CsRb3Gd4O8 (R-3m) by GGA-PBEsol → lowest optical phonon at the zone centre (negative if imaginary) 58.16 cm⁻¹
Co1 Fe1 Ni4 (#47) by MACE-MPA-0 (machine-learned potential) (remark: without LO-TO splitting) → top optical phonon 246 cm⁻¹
Hg3Sn3S2Te4 (P4mm) by HSE06 hybrid DFT → calculated band gap 0.00 eV
Pd2 Pt1 Tl1 (#123) by PET-OMat-S (machine-learned potential) (remark: without LO-TO splitting) → top optical phonon 168 cm⁻¹
Ag4 Cu5 Ti1 (#156), lattice fixed to that of CoAg4Cu5 by MS-PBEl → density of states within about 0.2 eV of the Fermi level 0.399 states/eV per atom
Co1 Ir2 Zn1 (#12), spin spiral with a rotation angle of 120° by DFT-LDA → density of states within about 0.4 eV of the Fermi level 1.186 states/eV per atom, largest spin moment on one atom 0.000 μB
C14H4S12 (#2) by r2SCAN+D3(BJ) → calculated smallest direct gap 1.237 eV
Ag2CeN2 (P-3m1) by r2SCAN+D3(BJ) → density of states within about 0.2 eV of the Fermi level 0.103 states/eV per atom